- ZrAuAl in F-43m, cubic: PBEsol electron band mass 0.30 m0
- Hg3S2Se in Cmc21, (010) surface, 10.9 Å film: r2SCAN+D4 calculated min. direct gap 0.756 eV
- Ir5Pt in Cmmm, orthorhombic, (0 1 0) facet, 17.3 Å film: HSEsol calculated band-gap energy 0.00 eV
- ZrTi2GeO8 in C222, orthorhombic, neutral oxygen-site vacancy (next to 2 Ti and 1 Zr), 72-atom cell, from the pure elements: SevenNet-0 (machine-learned potential) formation energy 3.64 eV
- barium cadmium pyrophosphate in P-1, triclinic, cesium-on-barium substitution, 1 in 4: PBEsol total magnetization of the cell 1 μ_B, maximum atom-resolved spin moment 0.139 μ_B
- vanadium ditelluride in P-6m2, hexagonal, neutral tellurium-site vacancy (site 1 of 4), 36-atom cell: r2SCAN+D3(BJ) near-Fermi-level density of states (DOS, window half-width ≈ 0.4 eV) 0.376 states/eV per atom, degree of spin polarisation around EF 62.03 %, total magnetization of the cell 14.44 μ_B, maximum atom-resolved spin moment 1.972 μ_B
- HfMnO4 in P2/c, monoclinic, neutral manganese-site vacancy, 24-atom cell: HSE06 (remark: not the ground state; doubtful) calculated largest spacing between adjacent energy levels near the Fermi level 0.877 eV, calculated energy of the lowest unoccupied state relative to the highest occupied state 0.595 eV, total magnetization of the cell 5 μ_B, maximum atom-resolved spin moment 2.880 μ_B
- YSc3Al2N6 in C2/m, monoclinic, neutral scandium-site vacancy (site 1 of 2), 36-atom cell: r2SCAN average outward displacement of the defect's nearest neighbors 0.106 Å, max. displacement of host atoms 0.160 Å
- NiAs-type SnCu in P6_3/mmc, hexagonal, silver-on-copper substitution, 1 in 16: r2SCAN+rVV10 (remark: doubtful) near-Fermi-level density of states (DOS, window half-width ≈ 0.4 eV) 0.285 states/eV per atom
- Ruddlesden-Popper Ba2ZrO4 in I4/mmm, tetragonal, phosphorus-on-oxygen substitution (next to 2 Zr), 1 in 20: r2SCAN+rVV10 total magnetization of the cell 1 μ_B, maximum atom-resolved spin moment 0.454 μ_B
- MgNb2Ir2 in P4/mbm, tetragonal: PBEsol formation energy -0.38 eV/atom
- Y2VPO8 in I-4m2, F substituting for O (next to 1 P), 1 in 24: r2SCAN+D3(BJ)-ATM energy of substitution 1.11 eV
- ordered In0.375Ga0.125Al0.5N in Cm, monoclinic, neutral aluminum-site vacancy (site 3 of 4), 32-atom cell, from the pure elements: r2SCAN+D4 formation energy 9.13 eV
- VB3 in C2/m, monoclinic, (0 0 1) facet, 5.5 Å film: r2SCAN surface energy 2.72 J/m2
- LiCaUF8 in I-4, neutral He interstitial, 33-atom cell: r2SCANh (remark: doubtful) calculated largest spacing between adjacent energy levels near the Fermi level 2.457 eV
- NiTa2S6, 2D sheet: SOGGA vacuum work function 5.53 eV
- LiFeAl2O6 in C2/m, monoclinic: PBEsol+DMFT (remark: not the ground state) maximum long-time d-shell magnetic moment in the paramagnetic phase 2.923 μ_B, maximum equal-time d-shell moment 3.175 μ_B
- NiSnBi, film with its surfaces parallel to the (11-20) planes, about 8 Å thick (on the ordered crystal's own axes), with In for the outermost Sn: PBEsol nearest-neighbor distance averaged over all atoms 2.561 Å, height difference Δz between the highest and lowest atoms 6.546 Å, distance from a substituent to the closest unsubstituted atom of the slab 2.596 Å
- Ti4AlSnC2 in P-6m2, (11-20) surface, 6.2 Å film: HSE06 (remark: doubtful: it includes the strain energy of another functional's geometry) surface energy 2.42 J/m2
- LaZrTe3 in C2/m, (110) surface, 7.8 Å film: PBEsol vacuum work function 4.48 eV
- ScCo4Sn2Ge4 in I-42m, tetragonal, (1 0 0) facet, 9.7 Å film: r2SCAN near-Fermi-level density of states (DOS, window half-width ≈ 0.2 eV) 0.550 states/eV per atom
- La6As2P3Se in P-1, neutral P vacancy (site 1 of 2), 36-atom cell: HSE06 near-Fermi-level density of states (DOS, window half-width ≈ 0.4 eV) 0.255 states/eV per atom
- CaAs2 in Pnma, (001) surface, 10.4 Å film: SevenNet-0 (machine-learned potential) surface energy 0.51 J/m2
- Nb7Ru in I4/mmm, tetragonal, (1 0 0) facet, 4.6 Å film: HSE12s near-Fermi-level density of states (DOS, window half-width ≈ 0.2 eV) 1.095 states/eV per atom